First-principles data

Q: What does SevenNet-l3i5 (machine-learned potential) give for Al2Co (Fm-3m, No. 225)?
A: The lowest optical phonon at the zone centre (negative if imaginary) is 252.1 cm⁻¹.

Q: What does MACE-MPA-0 (machine-learned potential) give for Ba4PC (P2/m, No. 10)?
A: The lowest optical phonon at the zone centre (negative if imaginary) is 40.48 cm⁻¹.